Rb3LuNb2O8 in P-3m1, no. 164 by DFT-HSE06 → calculated band gap 6.0 eV